Simulation summary

formula & space group & case & method & remark & result \\
\hline
K$_3$PS$_4$ (potassium tetrathiophosphate) & Pnma, no. 62 & - & r²SCAN & - & net magnetic moment 0.00 μB per atom \\
CaPd$_2$Ga & Pnma, no. 62 & - & revTPSS & - & density 7.37 g/cm³; states at Fermi level 0.46 per eV per atom \\
TlY$_2$CuSe$_4$ & Cmcm, no. 63 & - & HSE & - & computed least direct gap 1.98 eV; density 6.10 g/cm³; energy above competing phases -1 meV/atom \\
Mg2In2S5 & P-3m1 & - & r²SCAN & - & shear modulus 17 GPa; Young's modulus 43 GPa \\
SmCrO3 & Pnma & - & r2SCAN+U & without scattering by spins & lattice thermal conductivity along a at 300 K by the Boltzmann equation in r2SCAN+U 8.63 W/(m K); lattice thermal conductivity along b at 300 K by the Boltzmann equation in r2SCAN+U 9.78 W/(m K); lattice thermal conductivity along c at 300 K by the Boltzmann equation in r2SCAN+U 9.75 W/(m K); lattice thermal conductivity in its best direction at 300 K by the Boltzmann equation in r2SCAN+U 9.78 W/(m K); mean lattice thermal conductivity with one isotope of each element at 300 K by the Boltzmann equation in r2SCAN+U 9.57 W/(m K) \\
Ca$_2$Au$_3$Ga$_2$ & Cmcm, no. 63 & - & r²SCAN & - & shear modulus 21 GPa; Young's modulus 58 GPa \\
La3YO6 & Ia-3 & temperature: 300, grain: 20 & r²SCAN & - & lattice thermal conductivity in its best direction at 300 K by the Boltzmann equation in r2SCAN 6.47 W/(m K); mean lattice thermal conductivity with one isotope of each element at 300 K by the Boltzmann equation in r2SCAN 6.47 W/(m K); share of the heat-carrying phonons' scattering that is by four-phonon collisions at 300 K by the Boltzmann equation in r2SCAN 2.7 %; free path beyond which half of the heat is carried at 300 K by the Boltzmann equation in r2SCAN 84.7 nm; lattice thermal conductivity along a at 300 K by the Boltzmann equation in r2SCAN 6.47 W/(m K); lattice thermal conductivity along b at 300 K by the Boltzmann equation in r2SCAN 6.47 W/(m K) \\
Ti$_2$VO$_5$ & C2/c, no. 15 & - & harmonic phonons (r2SCAN+U, with PBEsol+U's Born charges) & - & lowest optical phonon at Γ (negative if imaginary) by r2SCAN+U 154 cm⁻¹; mean phonon frequency by r2SCAN+U 379.7 cm⁻¹; zero-point energy by r2SCAN+U 70.6 meV per atom; highest phonon by r2SCAN+U 788 cm⁻¹ \\